Computed values

rev-vdW-DF2 predicts that C2H6* on Al-terminated NiAl(100) has a ΔE_ZPE,ads of 0 eV, a q_Bader(ads) of -0.06 e, an adsorption-induced work function change at a coverage of one adsorbate per 1.0 nm² of -0.15 eV and a highest harmonic wavenumber of the adsorbate of 3010 cm-1.

rev-vdW-DF2 predicts that adsorbed cyclo[CH(SiI3)CHCHCHCH] on Si-terminated ZrSi2(021) (lattice setting c < a < b) has a ΔE_ZPE,ads of -0.01 eV, a q_Bader(ads) of -1.18 e, an adsorption-induced work function change at a coverage of one adsorbate per 0.92 nm² of -0.52 eV and a highest harmonic wavenumber of the adsorbate of 3016 cm-1.

rev-vdW-DF2 gives HCHO adsorbed on the Al/Ru-terminated RuAl(110) surface a ΔE_ZPE,ads of 0.03 eV, a q_Bader(ads) of -0.87 e, an adsorption-induced work function change at a coverage of one adsorbate per 1.01 nm² of -0.15 eV and a highest harmonic wavenumber of the adsorbate of 2967 cm-1.